[HSE06] (110)-oriented yttrium hexaboride surface [Pm-3m], 5.8 Å thin film (remark: doubtful: it includes the strain energy of another functional's geometry): surface energy = 3.01 J/m2
[r2SCAN] Ca2Au3InAl4 [P-4m2], neutral gold vacancy (VAu) (4-fold site), 30-atom simulation cell: mean outward shift of the defect site's first shell of neighbours = 0.117 Å, largest shift of a host atom = 0.164 Å
[HSE06] Nb2W2Mo3 [C2/m]: density of states within about 0.2 eV of the Fermi level = 0.398 states/eV per atom
[r2SCAN] IrPtSn4 [P4/mmm], (101) surface, 11.1 Å film: density of states within about 0.2 eV of the Fermi level = 0.254 states/eV per atom
[r2SCAN] six-layer hexagonal barium ruthenium trioxide, nitrogen substitutional on oxygen (NO) (site 1 of 2), site fraction 1/18: density of states within about 0.4 eV of the Fermi level = 0.610 states/eV per atom
[r2SCAN] Hf3ZrPd4Ge4 [Pm]: volume = 16.9 Å³/atom
[HSE06+D3(BJ)] 1T-silicon ditelluride [P-3m1], carbon substitutional on silicon (CSi), site fraction 1/9 (remark: doubtful: it includes the strain energy of another functional's geometry): substitution energy = 3.85 eV
[r2SCAN] Y2Rh3Sn5 [P21]: density of states within about 0.4 eV of the Fermi level = 0.404 states/eV per atom
[r2SCAN] RuSnSe [P21/c], (100) surface, 11.8 Å film: ionization energy = 4.02 eV
[rVV10] Nb3Si2 [P4/mbm], Au substituting for Si, 1 in 12 (remark: doubtful: it includes the strain energy of another functional's geometry): substitution energy = 1.21 eV
[PET-OMAD-S (machine-learned potential)] (100)-oriented TaTi2Si3 surface [P2/m], 5.6 Å thin film: surface energy = 1.86 J/m2
[PBEsol] NaZr2AsTe2 [R-3m] (remark: without LO-TO splitting): highest zone-center phonon frequency = 254 cm-1